Formula, System, Method, Remark, Stable charge state at the VBM of amorphous InGaZn₄O₇ [e], Stable charge q with the Fermi energy at the amorphous InGaZn₄O₇ conduction-band edge [e]
a-Al₂O₃/a-InGaZn₄O₇ interface with a nearby oxygen vacancy, "in the amorphous Al₂O₃, 0.2 Å away from interface 1", HISS, one site in one model; shallow levels aren't counted; a nearby site is lower; a lower state of another sort isn't counted; a lower structure may be missing, 2, 0.00
V_O + NH complex near the a-HfO₂/a-InGaZn₄O₇ interface, "in the amorphous InGaZn₄O₇, 0.6 Å away from interface 1", HSE06, one site in one model; shallow levels aren't counted; the passivant doesn't stay bonded at the defect; includes a wider rearrangement of the stack, 4, 0.00